One N2 molecule in fluorine-doped silicate glass (SiOF) with 7 at% F (Si36F8O68 supercell) (most stable site in a single supercell, center 2.98 Å from the nearest unperturbed host atom, shortest guest–host distance d(N–F) = 3.07 Å) was studied in rev-vdW-DF2 on r²SCAN+rVV10 geometries (remark: not checked against measurements; the glass is a bond-switching model), where its E(host + dissolved gas) − E(host) − E(free gas) equals -0.21 eV. CH3CH2NHCH3(a) → CH3CHNHCH3(a) + H(a) on the Ir(111) facet was studied in harmonic transition-state theory on rev-vdW-DF2 (remark: this method missed its lab check on barriers), where its log10 k_f(200 °C) in s⁻¹ equals 6.6, its log10 k_f(300 °C) in s⁻¹ equals 7.7, its log10 k_f(400 °C) in s⁻¹ equals 8.5, its base-10 logarithm of the per-site reverse rate constant in s⁻¹ at 300 °C and unit coverages equals 4.1 and its common logarithm of the reaction probability per molecule striking the surface from the gas at 300 °C equals 0.0. the reaction Al(Me-amd)Cl* → Al(Me-amd)* + Cl* on Al-terminated RuAl(100) (Me-amd: N,N'-dimethylacetamidinate) was studied in harmonic transition-state theory on r²SCAN+rVV10//rev-vdW-DF2 (remark: the same calculation in rev-vdW-DF2 missed its lab check on barriers), where its log10 k_f(200 °C) in s⁻¹ equals 9.1, its log10 k_f(300 °C) in s⁻¹ equals 9.9, its log10 k_f(400 °C) in s⁻¹ equals 10.4 and its base-10 logarithm of the per-site reverse rate constant in s⁻¹ at 300 °C and unit coverages equals 12.7. Within r²SCAN, an O atom (bonded to 1 In, 1 Ga and 2 Zn; 3.87 Å from the defect) at interstitial H (charge +1; as a hydroxyl; nearest metals Ga at 2.5 Å, Ga at 2.5 Å, In at 2.6 Å, Ga at 2.7 Å and In at 3.1 Å) in amorphous In-Ga-Zn oxide (In:Ga:Zn = 2:2:1) (remark: not checked against measurements; a learned potential made the glass; without the cell's charged background, about 0.2 eV higher per unit of positive charge; with the core hole its sign may differ) is found to have an initial-state O 1s core-level binding energy shift relative to the O average in the defect-free film of 0.35 eV and an O 1s binding energy shift without final-state effects, relative to the same atom in the absence of the defect of 0.06 eV. The recoil ejection of SiCl from the surface of Si(100)-(2×1), with one H on each dimer atom, then modified (H replaced by Cl: 5.1 per nm²) (kick along the outward normal to the group SiCl as a whole, which has 3 Si-Si bonds to the surface and whose Si lies 1.93 Å below the highest atom, 1.18 nm² cell at 0 K) was studied in RPBE on r²SCAN geometries (remark: the same calculation in r2SCAN missed its lab check on differences between elements' cohesive energies), where its neutral SiCl removal energy at frozen geometry equals 5.43 eV. the dissociation step *CH3C(C)C(C)CH3 → *CH3C(C)CCH3 + *C on the (0001) facet of Ru was studied in r²SCAN+rVV10//rev-vdW-DF2 (remark: not checked against measurements), where its reaction energy relative to isolated adsorbed species, without coadsorbate interactions equals 0.19 eV. Within r²SCAN-D4/SMD//B3LYP-D4 with no outer waters, the formation of [GaCl3(H2O)] from [GaCl2(H2O)4]⁺ and Cl⁻ in aqueous solution with release of 3 H2O (remark: the same calculation in ωB97M-V/SMD missed its lab check; the method's mean absolute error on like measurements is 8.8 log units) is found to have a log10 of the association constant at 25 °C of 9.9. an intermediate of the gas-phase ligand exchange TiCpCl3 + BH3 → TiHCpCl2 + BH2Cl (singlet, with both the reactant and the product bonds) was studied in PW6B95-D3(BJ)//ωB97X-D3(BJ) (remark: not checked against measurements), where its ΔH(298 K) relative to separated reactants equals -62.4 kJ/mol. Within r²SCAN+rVV10, Pt(MeCp)Me3 adsorbed on hydroxylated monoclinic HfO2(-111), with 2.3 terminal OH, 2.3 bridging OH and 2.3 H2O per nm² (coverage 0.76 per nm², intact) is found to have a q_ads (Bader, net) of 0.03 e and an adsorption-induced vacuum level shift of -0.09 eV. An O atom (bonded to 3 In and 1 Zn; 3.54 Å from the defect) at interstitial H (charge +1; as a hydroxyl; nearest metals Zn at 2.2 Å, Zn at 2.6 Å, In at 2.6 Å, In at 2.7 Å and In at 2.8 Å) in a-In–Ga–Zn–O with cation ratio In:Ga:Zn = 4:2:3 was studied in HSE06 on r²SCAN geometries (remark: such values missed their lab check; a learned potential made the glass), where its ¹⁷O quadrupole coupling constant (C_Q) equals 2.20 MHz. Within HSE06 on r²SCAN geometries, an O atom (bonded to 3 In and 1 Zn; 3.49 Å from the defect) (the lower in coupling of 2 such) at an O vacancy (charge 0; the missing O was bonded to 1 In and 3 Zn; nearest metals Zn at 1.5 Å, Zn at 1.7 Å, Zn at 1.7 Å, Zn at 2.7 Å and In at 3.0 Å) in amorphous ternary oxide containing indium and zinc in a mole ratio of 1 to 1 (remark: such values missed their lab check; a learned potential made the glass; it may ionize in a larger cell; includes a lasting rearrangement of the glass) is found to have a ¹⁷O quadrupole coupling constant (C_Q) of -2.26 MHz. Within r²SCAN+rVV10, O-site N in free-standing SnO single layer is found to have a stable defect charge q (E_F = midgap) of -1 e. Within HSE06 on r²SCAN geometries, a Ga atom (bonded to 4 O; 3.67 Å from the defect) at interstitial H (charge -1; as a hydroxyl; nearest metals Ga at 2.4 Å, Ga at 2.4 Å, Ga at 2.8 Å, Ga at 3.0 Å and Ga at 3.3 Å) in amorphous Ga2O3 (remark: such values missed their lab check; a learned potential made the glass; metals trap two of the electrons, and in HSE06 such forms are almost never as stable as charge +1; includes a lasting rearrangement of the glass) is found to have a nuclear quadrupole coupling constant C_Q of ⁷¹Ga of -25.2 MHz. the gas-phase ion-pair formation e⁻ + TiCp(OMe) → Ti(OMe)⁺ + Cp⁻ + e⁻ was studied in PBE0-D3(BJ)//ωB97X-D3(BJ) (remark: not checked against measurements), where its thermodynamic threshold energy at 0 K equals 8.87 eV. gaseous SiH2Et2 (name: diethylsilane) was studied in ωB97X-D3(BJ), where its Hirshfeld charge on Si equals 0.32 e, its charge from Hirshfeld population analysis on each terminal H bound to the central Si equals -0.09 e and its Hirshfeld partial charge of each Et group equals -0.07 e. Within r²SCAN, a Zn atom (bonded to 4 O at 1.90 to 2.09 Å) in a-In–Ga–Zn–O with cation ratio In:Ga:Zn = 1:1:2 (pristine, quenched model 3) (remark: such values missed their lab check; a learned potential made the glass) is found to have a ⁶⁷Zn quadrupolar coupling constant C_Q of 27.6 MHz and a η (EFG) of 0.69.